DFT results

Y6Co2In (space group Immm, orthorhombic)
functional: Meep, on r2SCAN
wire-grid PER at 365 nm: 24.3 dB
transmittance of the wire-grid polariser at a wavelength of 365 nm: 66 %